First-principles data

K3Ce2AcSe6 (potassium cerium actinium selenide) in C2/m, #12; r2SCAN+rVV10; size of the spin moment per cerium atom with spin-orbit interaction included: 1.01 Bohr magnetons